Computed values

Q: What does DFT (PBEsol) give for AlGa5P6 (Cm) (remark: doubtful)?
A: The CBM effective mass is 0.35 mₑ.

Q: What does SCAN give for rhombohedral Al2GaInO6 (R3) (-3.6% (0001) biaxial strain, out-of-plane dimension fixed)?
A: The CBM effective mass is 0.37 mₑ.

Task: estimate the DFT (PBE) result for kesterite ZnAg2SiSe4 (uniaxially strained by +1% along [100]).
Answer: CBM effective mass 0.10 mₑ

Q: What does TPSS give for tetragonal Mg2NaKAs2 (P4mm)?
A: The CBM effective mass is 0.15 mₑ.